Within HSE06+D3(BJ), C28H20N2O4 (C2/c, no. 15) is found to have a calculated minimum direct band gap of 1.910 eV. Within DFT (PBEsol), OsLiAs2O6 (R3, no. 146) is found to have a ΔEf of -1.18 eV per atom. Within DFT-LDA, InBa5 (P4/mmm, no. 123) is found to have a D(E) averaged from about 0.2 eV below to about 0.2 eV above EF of 1.279 states/eV per atom. Ni2MnNb (I4/mmm, no. 139) (parallel magnetic moments) was studied in r2SCAN meta-GGA, where its D(E) averaged from about 0.4 eV below to about 0.4 eV above EF equals 0.661 states/eV per atom, its spin polarization ratio near the Fermi energy equals -48.24 % and its largest local spin magnetic moment μ_spin equals 2.982 μB. Sc2PtGa (P4/mmm) was studied in HSE06 hybrid DFT, where its calculated energy gap equals 0.00 eV. SnNiPd (P-62m, no. 189) was studied in r2SCAN+rVV10 (remark: doubtful), where its D(E) averaged from about 0.2 eV below to about 0.2 eV above EF equals 0.351 states/eV per atom. Within OFR2, Al2NiRu4W (R-3m, no. 166) is found to have a D(E) averaged from about 0.2 eV below to about 0.2 eV above EF of 0.694 states/eV per atom. Within r2SCAN+rVV10, Pb5H10N2Te2 (C2/c, no. 15) (P = 6 GPa) is found to have an orientationally averaged effective hole mass (harmonic average) of 0.678 m_0.